Q: What does Stillinger-Weber (force field) give for zincblende ZnS?
A: The energy relative to the P63mc structure is -0.01 meV/atom.